Q: What does rVV10 give for V5Pd (C2/m)?
A: The calculated energy band gap is 0.00 eV.

Q: What does HSE06 give for a neutral V_{Mo} center in Hf₂MoGa₅ (I4/mmm) (32-atom supercell, elemental reference states) (remark: doubtful: it includes the strain energy of another functional's geometry)?
A: The formation energy is 0.10 eV.

Task: estimate the r2SCAN result for a TiVMo₂N₄(112̄0) slab (P6̄m2) (7.0 Å thin film).
Answer: average DOS within approximately ±0.2 eV of the Fermi level 0.530 states/eV per atom

Task: estimate the r2SCAN+SOC result for a neutral Nb_{Ta} center (site 2 of 2) in V₂NbTa₂C₅ (R3m) (40-site supercell).
Answer: average DOS within approximately ±0.4 eV of the Fermi level 0.430 states/eV per atom

Q: What does PBEsol give for RbAg₃Se₂ (P3̄m1)?
A: The CBM effective mass is 0.34 m_e.

Task: estimate the RS-DDH+SOC result for HgZn₅Se₆ (P1).
Answer: calculated widest band gap in the vicinity of the Fermi level 1.492 eV and calculated energy gap between occupied and unoccupied states 1.492 eV

Task: estimate the r2SCAN+SOC result for a CdHg₂Se₃(010) slab (Cc) (6.5 Å thin film) (remark: doubtful: it includes the strain energy of another functional's geometry).
Answer: surface energy per unit area 0.30 J/m^2

Task: estimate the r2SCAN result for a Co_{Ge} center in chalcopyrite cadmium germanium phosphide (sublattice concentration 1/8).
Answer: substitution energy 1.17 eV

Task: estimate the r2SCAN result for a neutral V_{Mn} center in a sheet of Ca₂MnI₆ (36-site supercell).
Answer: workfunction 6.59 eV

Task: estimate the r2SCAN result for a (10-10) film of Ti2Rh3Cu (about 7 Å thick ({211} on the underlying cubic axes), with Mn for the outermost Cu).
Answer: net magnetization 0.30 μB per atom

Task: estimate the PET-OMat-S (machine-learned potential) result for Cr₃MoB₄ (Cm).
Answer: bulk elastic modulus 271 GPa

Q: What does PBEsol give for a La₂Rh₂Pd(100) slab (P4/mbm) (7.4 Å thin film)?
A: The workfunction is 2.86 eV.

Q: What does TM give for MgZr₂Al (P4/mmm)?
A: The average DOS within approximately ±0.4 eV of the Fermi level is 0.773 states/eV per atom.

Task: estimate the r2SCAN result for the (110) surface of RbCdGeAs2 (P-1) (12.5 Å film).
Answer: ionisation energy 3.82 eV

Task: estimate the OFR2 result for Y6NiSiGe (P-6).
Answer: E_f -0.49 eV/atom

Task: estimate the r2SCAN result for LiMgRh₈Zn₂Ga₄ (I4/mmm).
Answer: volume 13.4 Å^3/atom

Q: What does PBEsol give for GaAl2PSb2 (Cm) (remark: doubtful: the k-points may have missed a band edge, or a crossing of bands)?
A: The calculated widest band gap in the vicinity of the Fermi level is 0.515 eV and the calculated energy gap between occupied and unoccupied states is 0.515 eV.

Task: estimate the LDA result for a nanosheet of MoSTe (Imm2) (layer number N = 1).
Answer: calculated energy band gap 1.15 eV

Q: What does PBEsol+DMFT give for TaV₂Ge₂ (P4/mbm)?
A: The largest long-lived d-shell local moment in the paramagnetic state is 0.290 Bohr magnetons, the max. d-shell μ_inst is 1.878 Bohr magnetons and the quasiparticle mass renormalization is 1.259.

Q: What does vdW-DF-cx give for a Rb₂MgCl₂Br₂(100) slab (I4/mmm) (10.0 Å thin film)?
A: The calculated energy band gap is 4.00 eV.

Task: estimate the rev-vdW-DF2 result for a Ga_{Sn} center in Ti₃Sn (Pm3̄m) (sublattice concentration 1/8).
Answer: average DOS within approximately ±0.4 eV of the Fermi level 1.480 states/eV per atom

Q: What does PBEsol give for a CrIr₂(101̄0) slab (P6̄2m) (18.5 Å thin film)?
A: The surface energy per unit area is 2.98 J/m^2.

Q: What does r2SCAN give for a Mg_{Sn} center in chalcopyrite zinc tin phosphide (sublattice concentration 1/10) (remark: doubtful: the moment doesn't fit the electron count, so bands are partly filled on this k-mesh)?
A: The M_tot per cell is 0.853 Bohr magnetons and the maximum site-projected spin moment is 0.052 Bohr magnetons.

Task: estimate the r2SCAN result for Cd substituting for Al (14-fold site) in PtNi2Al3 (P4/mmm) (1 in 12).
Answer: average DOS within approximately ±0.4 eV of the Fermi level 0.402 states/eV per atom

Task: estimate the r2SCAN result for a CoAuSn₄(112̄0) slab (R3̄m) (13.4 Å thin film).
Answer: surface energy per unit area 0.64 J/m^2

Q: What does OFR2 give for CeC₃O₆H₃ (R3m)?
A: The average DOS within approximately ±0.4 eV of the Fermi level is 0.251 states/eV per atom, the spin polarisation near the Fermi level is 99.84 % and the maximum site-projected spin moment is 0.923 Bohr magnetons.

Task: estimate the r2SCAN result for LaPdAs (Cmcm).
Answer: bulk elastic modulus 99 GPa

Q: What does r2SCAN+D3(BJ) give for a Hf₅C₄N(100) slab (C2/m) (18.7 Å thin film)?
A: The workfunction is 4.12 eV.

Q: What does HSE06 give for Cu₂Ge₃O₈ (C2/m) (remark: not the ground state)?
A: The volume is 10.3 Å^3/atom.

Task: estimate the rMS-RPBEl result for a neutral V_{Al} center in ZrAuAl₂ (P4/mmm) (32-site supercell).
Answer: average DOS within approximately ±0.4 eV of the Fermi level 0.439 states/eV per atom

Q: What does HSE12s give for an ordered Ga₀.₅Al₀.₅P(100) slab (C2/m) (6.4 Å thin film)?
A: The electron affinity χ is 2.94 eV.

Q: What does r2SCAN give for a neutral N_{C} center in Nb₃CN₂ (Cmc2₁) (24-site supercell)?
A: The average DOS within approximately ±0.4 eV of the Fermi level is 0.314 states/eV per atom.